BaMgAl4CSe6 in F-43m was studied in r2SCAN, where its atomic volume equals 22.7 Å^3/atom.